Computed values

Q: What does HSE06 hybrid DFT give for the (110) face of tetragonal AgPt2Mo in P4/mmm (7.9 Å thin film)?
A: The work function is 4.7 eV.